Simulation summary

When NbYO4 (C2/m) is calculated with PBEsol, the direction-averaged optical dielectric constant is 4.322 and the mean long-wavelength refractive index is 2.079.
When SnPb2CaTe4 (P4/mmm) (-1.2% equibiaxial strain in (001)) is calculated with r²SCAN (remark: doubtful), the direction-averaged optical dielectric constant is 21.10 and the mean long-wavelength refractive index is 4.593.
We ran AM05 on Cd2PbS3 (Imm2) (+4.5% uniaxial deformation along [001]) and found that its direction-averaged optical dielectric constant is 6.353 and its mean long-wavelength refractive index is 2.520.
We ran PBEsol on TaLaSr2Se6 (R-3) (with the lattice vectors of Ba2LaTaSe6) (remark: doubtful) and found that its direction-averaged optical dielectric constant is 11.02 and its mean long-wavelength refractive index is 3.320.
We ran r2SCAN+D4 on Mg6Se5S (P-62m) and found that its direction-averaged optical dielectric constant is 5.665, its mean long-wavelength refractive index is 2.380 and its double refraction (n_e − n_o) is -0.002.
When Zn2CdMgSe4 (I-42m) is calculated with PBEsol (remark: doubtful), the direction-averaged optical dielectric constant is 6.703, the mean phonon thermal conductivity κ_ph at a temperature of 300 K is 6.836 W/m·K, the lattice contribution to the thermal conductivity normal to the c axis at room temperature is 7.017 W/m·K, the κ_L along the c axis at room temperature is 6.475 W/m·K, the κ_l,avg (300 K, no isotope scattering) is 7.032 W/m·K and the mean long-wavelength refractive index is 2.589.
When Cs4SSe (R-3m) is calculated with r²SCAN, the direction-averaged optical dielectric constant is 3.288, the mean long-wavelength refractive index is 1.813 and the double refraction (n_e − n_o) is 0.001.
We ran r2SCAN+D4 on Sr2Sb2O7 (Imma) (under biaxial strain of -2.4% in the (001) plane, other dimensions fixed) and found that its direction-averaged optical dielectric constant is 3.622 and its mean long-wavelength refractive index is 1.903.
We ran r²SCAN on Mg2ZnC3N6 (C2/m) and found that its direction-averaged optical dielectric constant is 3.601 and its mean long-wavelength refractive index is 1.898.
When K4IBrCl2F4 (Amm2) (-4.5% equibiaxial strain in (001)) is calculated with GAM, the direction-averaged optical dielectric constant is 2.553 and the mean long-wavelength refractive index is 1.598.
We ran r²SCAN on As2Te5 (Fdd2) (remark: doubtful: it relaxed to a cell whose proportions differ from the given one's by over 8%) and found that its direction-averaged optical dielectric constant is 7.400 and its mean long-wavelength refractive index is 2.720.
When InPSSe3 (P1) is calculated with PBEsol, the direction-averaged optical dielectric constant is 7.572 and the mean long-wavelength refractive index is 2.752.
We ran PBEsol on Rb6Au4BrCl (I4/mmm) (on the lattice of Cs6Au4BrCl) (remark: doubtful) and found that its direction-averaged optical dielectric constant is 4.334 and its mean long-wavelength refractive index is 2.082.
When VInO4-III is calculated with r2SCAN+D3(BJ)-ATM, the direction-averaged optical dielectric constant is 3.876 and the mean long-wavelength refractive index is 1.969.
We ran LDA on AgNa3F3Br (Pm-3m) and found that its direction-averaged optical dielectric constant is 2.750, its mean long-wavelength refractive index is 1.658 and its double refraction (n_e − n_o) is 0.000.
We ran EV93 on Bi2KCsO5 (P1) and found that its direction-averaged optical dielectric constant is 4.286 and its mean long-wavelength refractive index is 2.070.
We ran PBEsol on TiRbKF4Cl2 (Cm) and found that its direction-averaged optical dielectric constant is 2.620 and its mean long-wavelength refractive index is 1.619.
We ran PBEsol on Au4SrBaO4 (I-4m2) and found that its direction-averaged optical dielectric constant is 7.037 and its mean long-wavelength refractive index is 2.653.
We ran PBEsol on ZnMgCdTe3 (Cc) and found that its direction-averaged optical dielectric constant is 7.631 and its mean long-wavelength refractive index is 2.763.
When Pb2BO3Br (P321) is calculated with PBEsol, the direction-averaged optical dielectric constant is 4.474, the mean long-wavelength refractive index is 2.115 and the double refraction (n_e − n_o) is -0.006.
We ran r²SCAN on CsAlSeS (Ama2) and found that its direction-averaged optical dielectric constant is 3.176 and its mean long-wavelength refractive index is 1.782.
When Pb7Se6Te (R3m) is calculated with PBEsol (remark: doubtful), the direction-averaged optical dielectric constant is 8.430 and the mean long-wavelength refractive index is 2.904.
When CdZnBeS2Se (P21) is calculated with r²SCAN, the direction-averaged optical dielectric constant is 5.677 and the mean long-wavelength refractive index is 2.383.
When SbVO4 (C2) is calculated with PBEsol, the direction-averaged optical dielectric constant is 4.634 and the mean long-wavelength refractive index is 2.153.